MgScZn3 (#63), (001)-oriented surface, thickness t = 4.3 Å
functional: WC
work function Φ: 4.02 eV

In3Ga3SSe5, Pb substituting for Ga (next to 1 In, 2 S and 1 Se) in a sheet, 1 in 9
functional: PBEsol
energy of substitution: 1.32 eV

Rb2Ag2GeS4 (#15), Cd_{Ag} defect (site 1 of 2), substitution level 1/8
functional: r²SCAN
lattice parameter along the a axis: 7.578 Å
unit-cell edge length b: 22.66 Å
c-axis lattice parameter: 6.225 Å
mean distance between the dopant and its 2 nearest neighbours: 2.469 Å
relative change in volume per atom: 0.395 %

Pb2SnSTe2 (#156)
functional: LDA
remark: doubtful
harmonic mean of the directional hole effective masses: 0.116 m_0

half-Heusler HfRuSb, neutral v_{Hf} defect, 24-atom supercell, elemental reference states
functional: SOGGA
defect formation enthalpy ΔH_f: 3.01 eV

Zn3PbS4 (#221)
functional: PBEsol
density of states within about 0.4 eV of the Fermi energy: 0.157 states/eV per atom
G_Hill: 41.75 GPa
isotropic Young's modulus in the Voigt–Reuss–Hill (VRH) scheme: 106.5 GPa
polycrystalline Poisson's ratio ν (Hill average): 0.275
longitudinal sound speed in the polycrystalline material: 4.788 km s⁻¹
transverse acoustic velocity v_T in polycrystalline form: 2.668 km s⁻¹

Ge7SiC4 (#156), neutral v_{C} defect (site 4 of 4), 36-atom simulation cell
functional: LDA
density of states within about 0.4 eV of the Fermi energy: 0.223 states/eV per atom

Cu10Sn3 (#176), Ge_{Sn} defect, substitution level 1/6
functional: PBEsol
energy of substitution: 0.17 eV